First-principles data

| Compound | Space group | Method | Magnetic moment per atom [μB/atom] |
|---|---|---|---|
| VOF | Fddd | PBE | 0.7 |
| As2CaCu2 | I4/mmm, No. 139 | r2SCAN+rVV10 | 0.0 |
| CoIr5UZn | P4/mmm, No. 123 | PBE | 0.0 |
| CuLiO6P2 | C2/c, No. 15 | HSE06 | 0.0 |
| Bi2CuZr6 | P-62m, No. 189 | r2SCAN | 0.0 |
| Cr4LiNiS8 | F-43m, No. 216 | r2SCAN | 0.6 |
| Ca3UN4 | I4/mmm | PBE | 0.0 |
| SV3 | I-42m, No. 121 | PBE | 0.0 |